Simulation summary

At the DFT-r2SCAN level, MgBeTe₂ (magnesium beryllium telluride) (I4̄2d) shows a smallest principal value of the conduction-band effective mass tensor of 0.34 m0, a m*e along the heaviest axis of 0.56 m0, a CB to CB+1 separation ΔE at the CBM k-point of 0.78 eV, a smallest splitting between the lowest and next conduction bands near the conduction band minimum of 0.74 eV, an energy of the lowest opposite-spin conduction state above the conduction band minimum of 0.00 eV and a smallest principal effective mass of holes of 0.63 m0.

At the r2SCAN+rVV10 level, BaAgTeF (P4/nmm) shows a smallest principal value of the conduction-band effective mass tensor of 0.30 m0, a m*e along the heaviest axis of 0.39 m0, a CB to CB+1 separation ΔE at the CBM k-point of 0.23 eV, a smallest splitting between the lowest and next conduction bands near the conduction band minimum of 0.16 eV, an energy of the lowest opposite-spin conduction state above the conduction band minimum of 0.00 eV and a smallest principal effective mass of holes of 0.47 m0.